{"formula": "InGaZnO₄ (amorphous, quench rate = 270 K/ps)", "case": "O atom (bonded to 2 Ga and 1 Zn at 1.83 to 2.07 Å), defect-free quenched configuration #8", "xc": "r2SCAN", "remark": "such values missed their lab check; a learned potential made the glass", "C_Q(¹⁷O) [MHz]": 3.38, "electric field gradient asymmetry parameter": 0.81}